DFT results

Li4Cu3Mn5O16 (space group Cm) by r²SCAN (remark: the magnetic order is undecided) → largest atomic moment 2.50 μB, magnetisation 0.09 T, size of the spin polarisation at Fermi level 100 %, lead of parallel spins over the best other order -54 meV per magnetic atom
Sc9Al3O2(0001) surface (space group P-3m1) by r²SCAN → adsorption energy of O by r2SCAN -4.32 eV